Q: What does r²SCAN give for TlCrSi$_2$O$_6$ (space group C222)?
A: The magnetic moment per atom is 0.00 μ_B/atom.

Task: estimate the GGA-PBEsol result for ordered In$_{0.5}$Ga$_{0.5}$P$_{0.5}$Sb$_{0.5}$ (space group P3m1).
Answer: lowest optical phonon frequency at Γ (imaginary shown as negative) 44.03 1/cm

Q: What does GGA-PBEsol give for In2GaAlSe6 (space group P-6m2) (remark: without LO-TO splitting)?
A: The maximum zone-center phonon frequency (no LO-TO splitting) is 353 1/cm.

Task: estimate the PET-MAD-S 1.6 (machine-learned potential) result for TaZrC$_2$ (space group P-6m2) (6 GPa).
Answer: V/N 13.8 Å³ per atom

Q: What does PBE+D3(BJ) give for In$_2$CS (space group P3m1) (+1% (0001) biaxial strain)?
A: The energy difference ΔE with respect to the unstrained lattice is 2.233 meV/atom and the mean in-plane normal stress in the tension-positive convention is 1.658 GPa.

Task: estimate the SevenNet-0 (machine-learned potential) result for a 2D form of MnFeSSe (+2.4% in-plane uniaxial strain perpendicular to the shortest lattice vector, other dimensions fixed).
Answer: energy difference ΔE with respect to the unstrained lattice 1.647 meV/atom and uniaxial stress (tension positive) 0.693 N/m

Q: What does PET-OMat-S (machine-learned potential) give for SnGeSi4O12 (space group C2)?
A: The V/N is 14.2 Å³ per atom.

Task: estimate the PET-OMAD-S (machine-learned potential) result for ZrSnGeSi$_3$N$_8$ (space group R3m) (uniaxial [0001] strain of +2.4%).
Answer: energy difference ΔE with respect to the unstrained lattice 6.502 meV/atom and σ$_{uniaxial}$ (tensile > 0) 7.935 GPa

Task: estimate the DFT-LDA result for BiVS4 (space group P-6m2) (spins ferromagnetic).
Answer: density of states N(E) averaged over approximately E$_F$ ± 0.4 eV 0.761 states/eV per atom, near-E$_F$ spin polarization -4.11 % and largest local spin magnetic moment μ$_{spin}$ 0.213 Bohr magnetons

Task: estimate the PBE+D3(BJ) result for MoVS$_4$ (space group P-6m2).
Answer: magnetic moment per atom 0.13 μ_B/atom

Q: What does GGA-PBEsol give for ordered AlAs$_{0.5}$Sb$_{0.5}$ (space group P4/mmm) (2 GPa)?
A: The density of states N(E) averaged over approximately E$_F$ ± 0.2 eV is 0.505 states/eV per atom.

Q: What does r²SCAN give for Ge$_2$Si (space group I-4m2) (+2% (110) biaxial strain)?
A: The lattice parameter along the a axis is 3.966 Å, the lattice constant c is 17.05 Å, the volumetric mass density is 4.295 g/cm^3, the nearest-neighbor distance averaged over all atoms is 2.432 Å, the minimum distance from Ge to its nearest neighbors is 2.425 Å and the maximum first-shell Ge–neighbour separation r$_{max}$ is 2.464 Å.